Al$_2$AsSb [P3m1, trigonal]
functional: PBE
minimum optical phonon frequency ω$_{min}$ at the Γ point (imaginary modes negative): 56.37 cm-1

SnPtS3Se [Pm]
functional: PET-OMAD-S+D3(BJ) (machine-learned potential)
minimum optical phonon frequency ω$_{min}$ at the Γ point (imaginary modes negative): 94.85 cm-1

PdNiIn$_3$ [P3m1, trigonal]
functional: PET-OMat-S (machine-learned potential)
minimum optical phonon frequency ω$_{min}$ at the Γ point (imaginary modes negative): 87.59 cm-1

Al$_5$P$_4$As [I-4, tetragonal]
functional: PET-OMAD-S+D3(BJ) (machine-learned potential)
minimum optical phonon frequency ω$_{min}$ at the Γ point (imaginary modes negative): 126.5 cm-1

Ti$_2$N$_2$O [Cmc2$_1$, orthorhombic]
functional: MACE-MPA-0 (machine-learned potential)
minimum optical phonon frequency ω$_{min}$ at the Γ point (imaginary modes negative): 79.57 cm-1

Cu$_3$In$_2$AlO$_6$ [C2/m, monoclinic]
functional: PBE
minimum optical phonon frequency ω$_{min}$ at the Γ point (imaginary modes negative): 70.46 cm-1

NbNiAl$_2$ [I-4m2, tetragonal]
functional: PBE
minimum optical phonon frequency ω$_{min}$ at the Γ point (imaginary modes negative): 128.0 cm-1

delafossite AuAlO$_2$ [R-3m, rhombohedral]
functional: PBEsol
minimum optical phonon frequency ω$_{min}$ at the Γ point (imaginary modes negative): 119.9 cm-1

ZrTa$_2$Si$_6$ [C222, orthorhombic]
functional: PBE
minimum optical phonon frequency ω$_{min}$ at the Γ point (imaginary modes negative): 92.35 cm-1

WIrO$_4$ [Cmmm, orthorhombic]
functional: PBE
minimum optical phonon frequency ω$_{min}$ at the Γ point (imaginary modes negative): 109.8 cm-1

TaW$_2$Mo$_2$ [Fmm2, orthorhombic]
functional: PET-OMAD-S (machine-learned potential)
minimum optical phonon frequency ω$_{min}$ at the Γ point (imaginary modes negative): 75.79 cm-1

MgIn$_2$Sb [Cm, monoclinic]
functional: SevenNet-0 (machine-learned potential)
minimum optical phonon frequency ω$_{min}$ at the Γ point (imaginary modes negative): 42.63 cm-1

FeCo$_2$Pt$_3$ [P4/mmm, tetragonal]
functional: EAM (force field)
minimum optical phonon frequency ω$_{min}$ at the Γ point (imaginary modes negative): 65.32 cm-1

CsSc$_3$Au$_2$Te$_6$ [C2/m, monoclinic]
functional: PET-OMat-S (machine-learned potential)
minimum optical phonon frequency ω$_{min}$ at the Γ point (imaginary modes negative): -29.97 cm-1

ZrSnS$_4$ [P2/m, monoclinic]
functional: PET-MAD-S 1.6+D3(BJ) (machine-learned potential)
minimum optical phonon frequency ω$_{min}$ at the Γ point (imaginary modes negative): 61.39 cm-1

CsMoFeP$_2$ [I-4m2, tetragonal]
functional: PET-OMat-S (machine-learned potential)
minimum optical phonon frequency ω$_{min}$ at the Γ point (imaginary modes negative): 56.85 cm-1

SnSi2CGe2 [Cm]
functional: PET-MAD-S 1.6 (machine-learned potential)
minimum optical phonon frequency ω$_{min}$ at the Γ point (imaginary modes negative): 86.92 cm-1

FePtNi [P3m1, trigonal]
functional: PET-OMat-S (machine-learned potential)
minimum optical phonon frequency ω$_{min}$ at the Γ point (imaginary modes negative): 84.76 cm-1

Ni$_3$Bi$_4$ [C2/m, monoclinic]
functional: MACE-MPA-0 (machine-learned potential)
minimum optical phonon frequency ω$_{min}$ at the Γ point (imaginary modes negative): 58.43 cm-1

InGaSe$_2$ [P-3m1, trigonal]
functional: LDA
minimum optical phonon frequency ω$_{min}$ at the Γ point (imaginary modes negative): 13.04 cm-1

GeSb$_2$SeTe$_3$ [R3m, rhombohedral]
functional: LDA
minimum optical phonon frequency ω$_{min}$ at the Γ point (imaginary modes negative): 40.33 cm-1

Si$_3$GeSn$_2$ [I-4m2, tetragonal]
functional: MACE-MPA-0 (machine-learned potential)
minimum optical phonon frequency ω$_{min}$ at the Γ point (imaginary modes negative): 72.69 cm-1

PtNiGeSi [Pmc2$_1$, orthorhombic]
functional: MACE-MPA-0 (machine-learned potential)
minimum optical phonon frequency ω$_{min}$ at the Γ point (imaginary modes negative): 76.12 cm-1

CuAl5 [Cmmm]
functional: PBEsol
minimum optical phonon frequency ω$_{min}$ at the Γ point (imaginary modes negative): 92.95 cm-1